## SrAu₆Ga [R3̄m, rhombohedral]
r2SCAN results
theoretical SOC-corrected band gap: 0.00 eV